- Ir_3/m-ZrO2(-111) (clean surface), lowest-energy structure found, unreacted with the surface: rev-vdW-DF2 (remark: the same calculation in r2SCAN+rVV10 missed its lab check; rests on an intact structure that is metastable against reacting with the surface) binding energy per atom against isolated adatoms (positive if bound) 1.67 eV, energy to detach one atom as an isolated adatom 2.76 eV, energy per atom relative to the bulk metal 2.77 eV, binding energy per atom against free atoms (positive if bound) 4.94 eV
- a 3-atom Zn cluster on bare wurtzite ZnO(10-10), lowest form found, unreacted with the surface: rev-vdW-DF2 (remark: the same calculation in r2SCAN+rVV10 missed its lab check; a cluster changed between flat and heaped in this method; the flat form isn't level) binding energy per atom against isolated adatoms (positive if bound) -0.07 eV, energy per atom relative to the bulk metal 0.39 eV, binding energy per atom against free atoms (positive if bound) 0.72 eV